| Crystal | Theory | Remark | Result |
|---|---|---|---|
| In$_{0.5}$Al$_{0.5}$As–In$_{0.0625}$Al$_{0.9375}$As heterointerface on InP(110) | HSE06+SOC | - | conduction band offset E$_c$(In$_{0.0625}$Al$_{0.9375}$As) − E$_c$(In$_{0.5}$Al$_{0.5}$As) 0.291 eV; valence band offset E$_v$(In$_{0.5}$Al$_{0.5}$As) − E$_v$(In$_{0.0625}$Al$_{0.9375}$As) 0.0863 eV; calculated E$_g$(In$_{0.5}$Al$_{0.5}$As) 1.42 eV; calculated E$_g$(In$_{0.0625}$Al$_{0.9375}$As) 1.80 eV |
| AlAs$_{0.625}$P$_{0.375}$–zinc selenide heterointerface on Ge(110) | HSE06+SOC | this method failed a lab check: barrier for electrons | conduction band offset E$_c$(ZnSe) − E$_c$(AlAs$_{0.625}$P$_{0.375}$) -0.0439 eV |
| In$_{0.25}$Ga$_{0.75}$As–In$_{0.3125}$Al$_{0.4375}$Ga$_{0.25}$P heterointerface on In$_{0.25}$Ga$_{0.75}$As(001) | HSE06+SOC | - | conduction band offset E$_c$(In$_{0.3125}$Al$_{0.4375}$Ga$_{0.25}$P) − E$_c$(In$_{0.25}$Ga$_{0.75}$As) 0.400 eV; valence band offset E$_v$(In$_{0.25}$Ga$_{0.75}$As) − E$_v$(In$_{0.3125}$Al$_{0.4375}$Ga$_{0.25}$P) 0.553 eV; calculated E$_g$(In$_{0.25}$Ga$_{0.75}$As) 0.883 eV; calculated E$_g$(In$_{0.3125}$Al$_{0.4375}$Ga$_{0.25}$P) 1.84 eV |
| germanium–Si$_{0.03125}$Ge$_{0.96875}$ heterointerface on Si$_{0.1875}$Ge$_{0.8125}$(001) | HSE06+SOC | - | conduction band offset E$_c$(Si$_{0.03125}$Ge$_{0.96875}$) − E$_c$(Ge) 0.00132 eV; valence band offset E$_v$(Ge) − E$_v$(Si$_{0.03125}$Ge$_{0.96875}$) 0.0302 eV; calculated E$_g$(Ge) 0.710 eV; calculated E$_g$(Si$_{0.03125}$Ge$_{0.96875}$) 0.741 eV |